ferroelectric orthorhombic hafnium oxide, Sc at the Hf position (ScHf), charge 0, spin 1/2, about C1 symmetry, nucleus: O with 3 Hf at 2.04 to 2.16 Å, 2.74 Å from the atom with the most spin by HSE06 hybrid DFT (remark: a lower, rearranged state exists; the electron may be partly the host's own) -> net p spin on the atom (in its PAW sphere) 0.023 electrons
α-cristobalite SiO2(101) with 4.9 single silanols per nm², reaction O-H* + SiH3Cl → O-SiH3* + HCl (first ligand exchange), 1.63 nm² cell by transition-state theory on HSE06-D3(BJ)//r²SCAN+rVV10 with a ωB97M-V cluster correction (remark: r2SCAN+rVV10 missed its lab check on barriers) -> log10 of the rate constant of crossing the barrier in s⁻¹ (from the adsorbed state, 300 °C) 4.5, log10 of the rate constant of crossing the barrier in s⁻¹ (from the adsorbed state, 400 °C) 5.6
beta-gallium oxide, defect pair of Ca at the Ga position and a missing O atom (CaGa–VO), charge +3, spin 1, on the Ga site with 4 O at a mean 1.84 Å and the O site with 3 Ga at a mean 1.91 Å, about C1 symmetry, nucleus: Ga with 4 O at 1.82 to 1.86 Å, 3.38 Å from the atom with the most spin by r²SCAN on HSE06 geometries (remark: the sign means little, as η is near 1) -> quadrupole coupling eQVzz/h of ⁶⁹Ga 17.2 MHz
the reaction CH3CH2I* → CH2CH2I* + H* on Ru(0001) precovered with 3.1 Me-amd per nm², 1.59 nm² cell, Me-amd: N,N'-dimethylacetamidinate by harmonic transition-state theory on r²SCAN+rVV10//rev-vdW-DF2 (remark: the same calculation in rev-vdW-DF2 missed its lab check on clean surfaces' barriers; only an estimate, as no saddle converged; may be too fast, as any rise to the separated fragments isn't counted; a reactant or product has no intact minimum; further bonds break past the saddle) -> log10 of the forward rate constant in s⁻¹ (200 °C) 6.2, log10 of the forward rate constant in s⁻¹ (300 °C) 7.3, log10 of the forward rate constant in s⁻¹ (400 °C) 8.1
Cl substituting for Si at the coincidence interface of tetragonal MoSi2(110) with TiN(001), one solute atom per 1.06 nm², matched at 6:12 surface cells, rotated by 1.7°, TiN strained by 2.7% and -3.8% by DFT (PBEsol) (remark: the same calculation in r2SCAN missed its lab check; an idealized interface, with no sites tried inside the TiN) -> Rice-Wang change in the work of separation per solute atom (negative if embrittling) (solute on the TiN fracture surface) -1.89 eV
Fe at the Cu(111)/bcc Ta(110) coincidence interface, solute on the most open Cu site, interfacial coverage 1 atom / 0.78 nm², surface cells matched 14:10, rotation 10.2°, Ta strained 3.1% and -2.7% by r2SCAN meta-GGA (remark: not checked against measurements; an idealized interface, with no sites tried inside the Ta) -> segregation energy from a substitutional site in bulk Cu (negative if bound) -0.31 eV
zinc-blende boron arsenide, As antisite on the B site (AsB), μ<sub>tot</sub>(q = +1) = 1 μB, μ<sub>tot</sub>(q = 0) = 0 μB by HISS (remark: such values missed their lab check) -> relaxation energy (charge +1, from the geometry of charge 0) 0.06 eV, Huang Rhys factor (charge +1, from the geometry of charge 0) 1.9, effective phonon energy (charge +1, along the +1/0 configuration coordinate) 33 meV, relaxation energy (charge 0, from the geometry of charge +1) 0.06 eV, Huang Rhys factor (charge 0, from the geometry of charge +1) 1.9, effective phonon energy (charge 0, along the +1/0 configuration coordinate) 32 meV
bixbyite indium oxide, defect pair of Hf at the In position and an O interstitial (Hf<sub>In</sub>–O<sub>i</sub>), charge -1, C1 symmetry, local vibrational mode: the 2nd highest of 5 by r2SCAN meta-GGA (remark: its lab check passed, but had no case like this) -> harmonic wavenumber 690 cm-1, harmonic wavenumber (80-site cell, one k-point) 714 cm-1, harmonic wavenumber (¹⁸O in place of ¹⁶O at the defect's O) 684 cm-1
wurtzite gallium nitride [P6<sub>3</sub>mc], defect pair of F at the N position and Fe at the Ga position (FN–FeGa), charge +1, spin 2, about Cs symmetry, nucleus: Ga with 4 N at 1.94 to 1.96 Å, 2.88 Å from the atom with the most spin, mean of 2 alike by HSE06 hybrid DFT (remark: the isotropic part lacks core polarization) -> principal ⁶⁹Ga hyperfine value (smallest in size) 8.04 MHz, principal ⁶⁹Ga hyperfine value (middle in size) 8.54 MHz, principal ⁶⁹Ga hyperfine value (largest in size) 10.8 MHz
amorphous In-Ga-Zn-O (In:Ga:Zn = 3:2:1), O atom (bonded to 2 In and 1 Ga; to 3 In and 1 Ga without the defect; 3.45 Å from the defect) at interstitial H (charge -1; as H on metal; nearest metals In at 1.8 Å, Zn at 2.1 Å, Ga at 2.7 Å, Zn at 3.1 Å and Ga at 3.5 Å) by r2SCAN meta-GGA (remark: not checked against measurements; a learned potential made the glass; usually not the lowest form at this charge; without the cell's charged background, about 0.2 eV higher per unit of positive charge; with the core hole its sign may differ) -> initial-state O 1s binding-energy shift (relative to its element's mean in the defect-free film) -0.37 eV, initial-state O 1s binding-energy shift (relative to the same atom without the defect) 0.06 eV
adsorbate-free Mo(110), band of the skeletal bend at CH bonded to two C and two Mo (one mode per cell) at the reacting site after the step Pt(MeCp)Me3 → Pt(MeCp)Me2* + Me*, simulation cell of 1.1 nm² by r²SCAN+rVV10 (remark: not checked against measurements; other bonds also changed, which the equation doesn't show; the product may have lower forms) -> infrared intensity (per cell, field normal to the surface) 0.0 km/mol
the reaction O2* → 2 O* on Rh(211) precovered with 1.7 hfac per nm², 1.78 nm² cell, hfac: hexafluoroacetylacetonate by harmonic transition-state theory on optB88-vdW//rev-vdW-DF2 (remark: the same calculation in rev-vdW-DF2 missed its lab check on clean surfaces' barriers; the layer has a lower arrangement that the search missed; the search may have missed a lower arrangement of the layer) -> log10 of the forward rate constant in s⁻¹ (200 °C) 11.0, log10 of the forward rate constant in s⁻¹ (300 °C) 11.4, log10 of the forward rate constant in s⁻¹ (400 °C) 11.7, log10 of the backward rate constant in s⁻¹ (300 °C, per site at unit coverages) -11.3
m-zirconia, Os at the Zr position (OsZr), charge -3, spin 1/2, about C1 symmetry, nucleus: O with 1 Os at 2.01 Å and 3 Zr at 2.09 to 2.24 Å, 2.01 Å from the atom with the most spin by r²SCAN on HSE06 geometries (remark: this charge is never the stable one; the sign means little, as η is near 1) -> quadrupole coupling eQVzz/h of ¹⁷O 1.79 MHz
Si(001)-(2×1) slab with the remaining surface sites passivated by hydrogen, band of the rock of BH2 bonded to Ge and Si (one mode per cell) at the reacting site after the step BH3(g) → BH2* + H* (at the two atoms of one dimer (bare Si and bare Ge)), simulation cell of 2.4 nm² by r²SCAN+rVV10 (remark: not checked against measurements; other bonds also changed, which the equation doesn't show; the product may have lower forms) -> infrared intensity (per cell, field normal to the surface) 0.0 km/mol
zinc-blende InP [F-43m], P on In's site next to a vacancy of In, charge -1, atom: P with 3 In at 2.52 to 2.53 Å, 2.2 Å from the defect by r2SCAN meta-GGA -> Bader charge of P (ground state) -0.68 e, change in the Bader charge of P (from the perfect crystal) 0.14 e
amorphous gallium zinc oxide with an atomic Ga:Zn ratio of 1:5, O atom (bonded to 4 Zn; 3.68 Å from the defect) at interstitial H (charge -1; as a hydroxyl; nearest metals Zn at 2.3 Å, Zn at 2.3 Å, Zn at 2.4 Å, Zn at 2.4 Å and Zn at 2.5 Å) by r2SCAN meta-GGA (remark: not checked against measurements; a learned potential made the glass; it may ionize in a larger cell; metals trap two of the electrons, and in HSE06 such forms are almost never as stable as charge +1; includes a lasting rearrangement of the glass; without the cell's charged background, about 0.2 eV higher per unit of positive charge; with the core hole its sign may differ) -> initial-state O 1s binding-energy shift (relative to its element's mean in the defect-free film) 0.29 eV, initial-state O 1s binding-energy shift (relative to the same atom without the defect) -0.14 eV